{"compound": "amorphous InGaZnO4", "system": "Zn atom (bonded to 4 O; 2.62 Å from the defect) at an O vacancy holding one H (charge +1; as H on metal; the missing O was bonded to 1 Ga and 3 Zn; nearest metals Zn at 1.8 Å, Zn at 1.9 Å, Zn at 2.6 Å, Ga at 3.0 Å and In at 3.4 Å)", "method": "r2SCAN", "remark": "not checked against measurements; a learned potential made the glass; without the cell's charged background, about 0.2 eV higher per unit of positive charge; with the core hole its sign may differ", "Zn 1s binding energy shift in the initial-state approximation, relative to the Zn mean in the pristine film [eV]": 0.46, "change in the atom's initial-state Zn 1s binding energy on introducing the defect [eV]": 0.26}
{"compound": "amorphous In-Ga-Zn-O (In:Ga:Zn = 2:1:1)", "system": "Zn atom (bonded to 5 O; 3.10 Å from the defect) at interstitial H (charge -1; as H on metal; nearest metals Zn at 1.7 Å, In at 1.9 Å, In at 2.6 Å, Zn at 2.7 Å and In at 3.0 Å)", "method": "r2SCAN", "remark": "not checked against measurements; a learned potential made the glass; usually not the lowest form at this charge; without the cell's charged background, about 0.2 eV higher per unit of positive charge; with the core hole its sign may differ", "Zn 1s binding energy shift in the initial-state approximation, relative to the Zn mean in the pristine film [eV]": -0.28, "change in the atom's initial-state Zn 1s binding energy on introducing the defect [eV]": 0.02}
{"compound": "amorphous In-Ga-Zn oxide (In:Ga:Zn = 4:2:3)", "system": "Zn atom (bonded to 5 O; to 4 O without the defect; 2.02 Å from the defect) at an O vacancy (charge +2; the missing O was bonded to 2 In and 1 Zn; nearest metals Zn at 2.0 Å, In at 2.4 Å, In at 2.6 Å, In at 3.1 Å and Zn at 3.1 Å)", "method": "r2SCAN", "remark": "not checked against measurements; a learned potential made the glass; without the cell's charged background, about 0.2 eV higher per unit of positive charge; with the core hole its sign may differ", "Zn 1s binding energy shift in the initial-state approximation, relative to the Zn mean in the pristine film [eV]": 0.15, "change in the atom's initial-state Zn 1s binding energy on introducing the defect [eV]": 0.26}
{"compound": "amorphous In-Ga-Zn oxide (In:Ga:Zn = 1:2:1)", "system": "Zn atom (neighbours O at 1.92, 1.95 and 1.99 Å; H at 1.73 Å; nearest metal Zn at 2.98 Å; 1.73 Å from the defect) at an O vacancy holding one H (charge -1; as H on metal; the missing O was bonded to 1 In, 2 Ga and 1 Zn; nearest metals Zn at 1.8 Å, In at 2.2 Å, Ga at 2.4 Å, Ga at 3.1 Å and Zn at 3.4 Å)", "method": "r2SCAN", "remark": "not checked against measurements; a learned potential made the glass; it may ionize in a larger cell; metals trap two of the electrons, and in HSE06 such forms are almost never as stable as charge +1; without the cell's charged background, about 0.2 eV higher per unit of positive charge; with the core hole its sign may differ", "Zn 1s binding energy shift in the initial-state approximation, relative to the Zn mean in the pristine film [eV]": 0.30, "change in the atom's initial-state Zn 1s binding energy on introducing the defect [eV]": 0.72}
{"compound": "amorphous indium-zinc oxide (1:2 In:Zn)", "system": "Zn atom (bonded to 4 O; 2.32 Å from the defect) at interstitial H (charge -1; as a hydroxyl; nearest metals Zn at 2.3 Å, Zn at 2.4 Å, Zn at 2.5 Å, In at 2.8 Å and Zn at 3.0 Å)", "method": "r2SCAN", "remark": "not checked against measurements; a learned potential made the glass; metals trap two of the electrons, and in HSE06 such forms are almost never as stable as charge +1; without the cell's charged background, about 0.2 eV higher per unit of positive charge; with the core hole its sign may differ", "Zn 1s binding energy shift in the initial-state approximation, relative to the Zn mean in the pristine film [eV]": 0.32, "change in the atom's initial-state Zn 1s binding energy on introducing the defect [eV]": -0.16}
{"compound": "amorphous indium-zinc oxide (1:1 In:Zn)", "system": "Zn atom (with a share of the trapped electrons; neighbours O at 2.00, 2.01 and 2.04 Å; nearest metal Zn at 2.59 Å; 1.8 Å from the defect) at an O vacancy (charge 0; the missing O was bonded to 1 In and 3 Zn; nearest metals Zn at 1.4 Å, Zn at 1.8 Å, Zn at 1.9 Å, In at 2.3 Å and Zn at 3.0 Å)", "method": "r2SCAN", "remark": "not checked against measurements; a learned potential made the glass; with the core hole its sign may differ", "Zn 1s binding energy shift in the initial-state approximation, relative to the Zn mean in the pristine film [eV]": 0.89, "change in the atom's initial-state Zn 1s binding energy on introducing the defect [eV]": 0.85}
{"compound": "amorphous In-Ga-Zn-O (In:Ga:Zn = 1:1:4)", "system": "Zn atom (bonded to 4 O; 3.60 Å from the defect) at interstitial H (charge -1; as H on metal; nearest metals Zn at 1.7 Å, Zn at 1.8 Å, Zn at 2.4 Å, Zn at 2.6 Å and Zn at 2.6 Å)", "method": "r2SCAN", "remark": "not checked against measurements; a learned potential made the glass; usually not the lowest form at this charge; without the cell's charged background, about 0.2 eV higher per unit of positive charge; with the core hole its sign may differ", "Zn 1s binding energy shift in the initial-state approximation, relative to the Zn mean in the pristine film [eV]": 0.23, "change in the atom's initial-state Zn 1s binding energy on introducing the defect [eV]": 0.02}
{"compound": "amorphous indium-zinc oxide (1:3 In:Zn)", "system": "Zn atom (bonded to 4 O; 2.28 Å from the defect) at interstitial H (charge -1; as a hydroxyl; nearest metals Zn at 2.3 Å, Zn at 2.4 Å, Zn at 2.5 Å, Zn at 2.7 Å and Zn at 2.9 Å)", "method": "r2SCAN", "remark": "not checked against measurements; a learned potential made the glass; it may ionize in a larger cell; metals trap two of the electrons, and in HSE06 such forms are almost never as stable as charge +1; includes a lasting rearrangement of the glass; without the cell's charged background, about 0.2 eV higher per unit of positive charge; with the core hole its sign may differ", "Zn 1s binding energy shift in the initial-state approximation, relative to the Zn mean in the pristine film [eV]": -0.23, "change in the atom's initial-state Zn 1s binding energy on introducing the defect [eV]": 0.04}
{"compound": "amorphous gallium-zinc oxide (1:5 Ga:Zn)", "system": "Zn atom (bonded to 3 O; 2.77 Å from the defect) at interstitial H (charge +1; as a hydroxyl; nearest metals Zn at 2.4 Å, Zn at 2.4 Å, Zn at 2.6 Å, Zn at 2.8 Å and Zn at 2.8 Å)", "method": "r2SCAN", "remark": "not checked against measurements; a learned potential made the glass; includes a lasting rearrangement of the glass; without the cell's charged background, about 0.2 eV higher per unit of positive charge; with the core hole its sign may differ", "Zn 1s binding energy shift in the initial-state approximation, relative to the Zn mean in the pristine film [eV]": 0.45, "change in the atom's initial-state Zn 1s binding energy on introducing the defect [eV]": -0.10}
{"compound": "amorphous In-Ga-Zn-O (In:Ga:Zn = 1:1:2)", "system": "Zn atom (bonded to 4 O; 3.71 Å from the defect) at interstitial H (charge +1; as a hydroxyl; nearest metals Zn at 2.2 Å, Zn at 2.4 Å, Zn at 2.5 Å, Ga at 2.5 Å and In at 2.7 Å)", "method": "r2SCAN", "remark": "not checked against measurements; a learned potential made the glass; without the cell's charged background, about 0.2 eV higher per unit of positive charge; with the core hole its sign may differ", "Zn 1s binding energy shift in the initial-state approximation, relative to the Zn mean in the pristine film [eV]": -0.07, "change in the atom's initial-state Zn 1s binding energy on introducing the defect [eV]": 0.24}
{"compound": "amorphous indium-zinc oxide (1:5 In:Zn)", "system": "Zn atom (bonded to 4 O; 3.28 Å from the defect) at an O vacancy holding two H (charge 0; as two H on metals; the missing O was bonded to 1 In and 3 Zn; nearest metals Zn at 2.0 Å, Zn at 2.1 Å, In at 2.4 Å, Zn at 2.6 Å and Zn at 2.6 Å)", "method": "r2SCAN", "remark": "not checked against measurements; a learned potential made the glass; with the core hole its sign may differ", "Zn 1s binding energy shift in the initial-state approximation, relative to the Zn mean in the pristine film [eV]": -0.23, "change in the atom's initial-state Zn 1s binding energy on introducing the defect [eV]": -0.14}
{"compound": "amorphous In-Ga-Zn oxide (In:Ga:Zn = 1:3:6)", "system": "Zn atom (bonded to 4 O; 3.99 Å from the defect) at interstitial H (charge -1; as a hydroxyl; nearest metals Zn at 2.5 Å, Ga at 2.5 Å, In at 2.6 Å, Zn at 2.6 Å and Zn at 2.9 Å)", "method": "r2SCAN", "remark": "not checked against measurements; a learned potential made the glass; metals trap two of the electrons, and in HSE06 such forms are almost never as stable as charge +1; includes a lasting rearrangement of the glass; without the cell's charged background, about 0.2 eV higher per unit of positive charge; with the core hole its sign may differ", "Zn 1s binding energy shift in the initial-state approximation, relative to the Zn mean in the pristine film [eV]": -0.24, "change in the atom's initial-state Zn 1s binding energy on introducing the defect [eV]": 0.02}
{"compound": "amorphous In-Ga-Zn-O (In:Ga:Zn = 5:1:6)", "system": "Zn atom (bonded to 4 O; 3.93 Å from the defect) at interstitial H (charge +1; as a hydroxyl; nearest metals Zn at 2.3 Å, In at 2.4 Å, In at 2.5 Å, Zn at 2.6 Å and In at 3.0 Å)", "method": "r2SCAN", "remark": "not checked against measurements; a learned potential made the glass; without the cell's charged background, about 0.2 eV higher per unit of positive charge; with the core hole its sign may differ", "Zn 1s binding energy shift in the initial-state approximation, relative to the Zn mean in the pristine film [eV]": 0.19, "change in the atom's initial-state Zn 1s binding energy on introducing the defect [eV]": 0.06}
{"compound": "amorphous gallium-zinc oxide (2:1 Ga:Zn)", "system": "Zn atom (bonded to 4 O; 3.06 Å from the defect) (the lower in shift of 2 such) at an O vacancy holding one H (charge -1; as H on metal; the missing O was bonded to 2 Ga and 1 Zn; nearest metals Ga at 1.4 Å, Zn at 1.5 Å, Ga at 2.1 Å, Zn at 3.1 Å and Ga at 3.3 Å)", "method": "r2SCAN", "remark": "not checked against measurements; a learned potential made the glass; metals trap two of the electrons, and in HSE06 such forms are almost never as stable as charge +1; without the cell's charged background, about 0.2 eV higher per unit of positive charge; with the core hole its sign may differ", "Zn 1s binding energy shift in the initial-state approximation, relative to the Zn mean in the pristine film [eV]": -0.44, "change in the atom's initial-state Zn 1s binding energy on introducing the defect [eV]": -0.28}
{"compound": "amorphous In-Ga-Zn oxide (In:Ga:Zn = 2:1:3)", "system": "Zn atom (bonded to 4 O; 3.54 Å from the defect) at an O vacancy (charge +2; the missing O was bonded to 1 In, 1 Ga and 2 Zn; nearest metals Zn at 2.1 Å, Zn at 2.1 Å, In at 2.4 Å, Ga at 2.6 Å and In at 3.0 Å)", "method": "r2SCAN", "remark": "not checked against measurements; a learned potential made the glass; without the cell's charged background, about 0.2 eV higher per unit of positive charge; with the core hole its sign may differ", "Zn 1s binding energy shift in the initial-state approximation, relative to the Zn mean in the pristine film [eV]": 0.07, "change in the atom's initial-state Zn 1s binding energy on introducing the defect [eV]": 0.10}